Computed values

Compound, Case, Method, Remark, Result
gas-phase dissociative ionization WCl5(py) + e⁻ → [WCl4(py)]⁺ + Cl + 2 e⁻, py: pyridine, ωB97M-V//ωB97X-D3(BJ), not checked against measurements, thermochemical threshold at 0 K 10.07 eV
AlN(0001) with 3/4 ML of F (1 ML = one per top-layer Al atom), "Mo atom (bonded to 2 O and 2 Cl, and to F of the surface) of intact adsorbed MoO2Cl2, coverage 1.00 per nm²", PBEsol ΔSCF on r2SCAN+rVV10 geometries, "its lab check passed, but had no case like this; the slab has an unscreened polarization field; the slab's own field lowers the top's lines by roughly 0.55 eV against the substrate's; its calibration, in a metal, may not carry over; a bond of the surface opens; less sure, as electrons probably drifted into a level that the hole pulls down; functionals disagree widely; less sure for a transition metal in a compound", BE(Mo 3d5/2) relative to E_vac of the surface prior to adsorption (single-line experimental calibration) 239.27 eV
reaction Ir(EtCp)(CO)2* + O* → Ir(EtCp)(CO)* + CO2* on Ir(111) precovered with 7.4 O per nm², 1.61 nm² cell, r2SCAN+rVV10//rev-vdW-DF2, the same calculation in rev-vdW-DF2 missed its lab check on clean surfaces' barriers; the clean surface's cell may differ in width; the clean surface's value is doubtful; it binds differently on the clean surface, "coverage-induced shift of the transition-state energy from its clean-surface value, both relative to the gas phase 3.48 eV"
surface reaction ZrI4* → ZrI3* + I* on aluminum-terminated D023-ZrAl3(110), -, harmonic transition-state theory on optB88-vdW//rev-vdW-DF2, the same calculation in rev-vdW-DF2 missed its lab check on barriers, "log10(kf/s⁻¹) at 200 °C 7.1; log10(kf/s⁻¹) at 300 °C 8.1; log10(kf/s⁻¹) at 400 °C 8.9; common logarithm of the rate constant of the back reaction in s⁻¹ per site, at 300 °C and unit coverages 8.1; log10 γ at 300 °C, γ = reaction probability per gas-surface collision 0.0"
"HfO2 with the monoclinic P21/c structure, Ca acceptors on 6.25% of the cation sublattice, O-site vacancies (3.12%) providing charge compensation", "clamped to the polar phase's (001) plane at 0% biaxial strain, in its own lowest orientation, one quasi-random Hf30Ca2O62 cell", HSE06 on r2SCAN+rVV10 geometries, not checked against measurements, energy referenced to the polar Pca21 film -37.4 meV per formula unit
the aqueous cleavage of the Si-H bond of SiH(GeH3)2-H (a cluster model of SiGe) by OH⁻ with N(CH3)4⁺, "3 further explicit waters, etchant at 1 mol/L, its parts already together, associative path", PBE0-D3(BJ)/SMD//B3LYP-D4, "this method missed its lab check; no saddle was found, so a constrained structure stands in for it", "relative free energy of TS2 at 25 °C (Si-H cleavage, separated reactants taken as zero) 67.1 kJ/mol"
interstitial Si near the interface of Si4O5N2 on Si(001), "1.6 Å into the Si from interface 1, bonded to 1 N + 1 O + 1 Si at charge +2, bonded to 2 Si at charge -1", HSE06, one site in one model; the defect moves or rebonds away from this site; its depth differs with its charge; this method missed its lab check, "disproportionation energy U_eff for 2 D^q → D^(q+1) + D^(q−1), q = +1 -1.44 eV; disproportionation energy U_eff for 2 D^q → D^(q+1) + D^(q−1), q = 0 2.94 eV"
elementary step N2O* → NO* + N* on Mo(110) precovered with 2.3 cyclopentadienyl groups per nm², 1.75 nm² cell, harmonic transition-state theory on RPBE//rev-vdW-DF2, -, "common logarithm of the rate constant of the back reaction in s⁻¹ per site, at 300 °C and unit coverages -6.5; log10 of the reactive sticking coefficient at 300 °C, neglecting site blocking by the layer 0.0"